We ran r2SCAN on monoclinic TiNb₂MoAs₄ [Pm] and found that its shear modulus is 83 GPa and its Young's modulus is 208 GPa.
When CaLaMo2O7 [C2/c] is calculated with r²SCAN+U, the shear modulus is 88 GPa and the Young's modulus is 226 GPa.
We ran r2SCAN on hexagonal Zr₃Ti₃Cr₆Ge₅Si [P-62m] and found that its shear modulus is 93 GPa and its Young's modulus is 223 GPa.
When orthorhombic MnSiN₂ [Pna2₁] is calculated with r2SCAN, the shear modulus is 97 GPa and the Young's modulus is 249 GPa.
We ran r2SCAN on hexagonal TiFeGe [P-62m] and found that its shear modulus is 79 GPa and its Young's modulus is 200 GPa.
We ran r2SCAN on rhombohedral PbZrO₃ [R3c] and found that its shear modulus is 55 GPa and its Young's modulus is 136 GPa.
When rhombohedral Sc₂CO [R-3m] is calculated with r2SCAN, the shear modulus is 128 GPa and the Young's modulus is 308 GPa.
When rhombohedral Mg₁₁Ni₂Mn₇Ge₁₀O₄₀ [R-3m] is calculated with r²SCAN+U, the shear modulus is 91 GPa and the Young's modulus is 234 GPa.
When triclinic Fe₆CN₃ [P1] is calculated with r2SCAN, the shear modulus is 53 GPa and the Young's modulus is 141 GPa.
We ran r2SCAN on filled skutterudite LaFe₄Sb₁₂ and found that its shear modulus is 63 GPa and its Young's modulus is 147 GPa. Experiment gives LaFe4Sb12 (Im-3) a shear modulus of 57 GPa (skutterudite, 298 K, 99% dense) and a Young's modulus of 141 GPa (skutterudite, 298 K, 99% dense).
When orthorhombic CoIn₂GaO₆ [Amm2] is calculated with r2SCAN, the shear modulus is 77 GPa and the Young's modulus is 203 GPa.
When MoPd15Be16 [Fm-3m] is calculated with PBEsol, the shear modulus is 82.7 GPa and the Young's modulus is 217 GPa.